Calculated properties

Task: estimate the r2SCAN+D3 result for Cd2(OH)4·3H2O (space group C2).
Answer: density 3.53 g/cm³ and energy above competing phases 13 meV/atom

Task: estimate the r2SCANh result for CoF$_{3}$ (space group C2/c).
Answer: net moment 0.00 μB per atom

Task: estimate the r2SCAN meta-GGA result for RhTiSi (space group Pnma).
Answer: calculated band gap 0.00 eV

Task: estimate the r2SCAN+rVV10 result for ZrMgF$_{6}$ (space group Fm$\bar{3}$m).
Answer: density 3.02 g/cm³, energy above competing phases 26 meV/atom and cohesive energy 5.62 eV/atom